First-principles data

Rb-Au-Bi compound Rb2AuBi [No. 63], using the Rb2AgBi cell parameters by HSE06 -> calculated lowest direct band-gap energy E_dir 1.349 eV